DFT results

At the BKS (force field) level, alpha-quartz silicon dioxide shows a total energy with respect to the P41212 structure of -56.81 meV atom⁻¹.